Computed values

We ran transition-state theory on rev-vdW-DF2//r2SCAN+rVV10 on the etch step (*O)3Si(OCH3) + HF(g) + H2O(g) → (*O)3SiF + CH3OH(g) + H2O(g) (HF replacing OCH3, with H2O as the proton's relay) on α-cristobalite SiO$_{2}$(101) at 4.9 OCH$_{3}$/nm² (in-plane cell area of 1.63 nm²) (remark: r2SCAN+rVV10 missed its lab check on barriers; the products lie above the transition state) and found that its base-10 logarithm of the first-order rate constant in s⁻¹ for reaction of the adsorbed reactant at 25 °C is -2.8, its base-10 logarithm of the first-order rate constant in s⁻¹ for reaction of the adsorbed reactant at 250 °C is 3.1 and its base-10 logarithm of the first-order rate constant in s⁻¹ for reaction of the adsorbed reactant at 600 °C is 6.2.